Computed values

With r2SCAN and r2SCAN+rVV10, we obtain for Ag2Al2Te3S in C2 a total (electronic + ionic) dielectric constant of 9.2.

Calculations on BaIrTeO$_6$ in P312, No. 149 with r2SCAN and HSE06 yield an optical dielectric constant of 3.90, a lattice contribution to the static dielectric constant of 5.94, a refractive index of 1.98, an optical birefringence of 0.340, a sub-bandgap reflectance of 0.108 and an optical polarizability of 16.4 Å³ per formula unit.